DFT results

compound, space group, system, method, remark, result
SnO2 (tin oxide), "P42/mnm, tetragonal", "rutile-type structure, in tension along [110], other stresses relaxed", r2SCAN meta-GGA, not checked against measurements; approximate; only a few wavevectors were tested, "ideal strength (true stress, limited by phonon instability) 21.9 GPa; relative elongation ΔL/L0 at the first loss of stability 8.5 %"
Ni3Al intermetallic, "Pm-3m, cubic", "L12 structure, in tension along [100], other stresses relaxed", DFT (PBEsol), not checked against measurements; approximate; only a few wavevectors were tested, critical true stress σc (elastic instability occurs first) 19.0 GPa; relative elongation ΔL/L0 at the first loss of stability 11.7 %